DFT results

dichromium carbide (Cr2C) in P-3m1 was studied in DFT-PBEsol, where its unit cell dimension a equals 2.797 angstrom, its unit cell dimension c equals 4.214 angstrom, its mass density equals 6.747 g/cm3, its average nearest-neighbour interatomic distance equals 1.936 angstrom and its shortest interatomic distance equals 1.936 angstrom.
The (11-20) surface of MnCoSeTe in P3m1 (8.0 Å film) was studied in DFT-PBE (remark: doubtful), where its average nearest-neighbour interatomic distance equals 2.469 angstrom, its film thickness measured between the outermost atomic centers equals 6.763 angstrom and its shortest interatomic distance equals 2.347 angstrom.